DFT results

* NbRh3Ga2 (P4/mmm): DFT (r2SCAN) bulk elastic modulus 226 GPa
* Ta4Si5As3 (P4mm): DFT (r2SCAN) bulk elastic modulus 174 GPa
* Li12Al13O26 (P-1), (010) surface: DFT (r2SCAN) E_vac − EF 6.83 eV
* LuNiGa4 (Cmcm): DFT (r2SCAN) density 8.71 g/cm³, energy relative to competing phases -2 meV per atom, cohesive energy 3.90 eV/atom, DOS at the Fermi level 0.27 per eV per atom
* GaAlAs2 (Pca21): r2SCAN+rVV10 net magnetization 0.00 Bohr magnetons per atom
* CoNi5 (P-6m2): DFT (r2SCAN) E_f 0.03 eV/atom
* WTeS (Cmc21): DD-r2SCANH with spin-orbit coupling smallest vertical gap relative to the band gap Eg, both from DD-r2SCANH 0.31 eV
* HgZn2Be2S5 (P21), P on S's site: the study of a defect (r2SCAN+rVV10, against HSE06's band edges, with one trapped carrier's self-interaction removed) defect formation energy for a midgap Fermi level, minimized over the allowed atomic chemical potentials 1.30 eV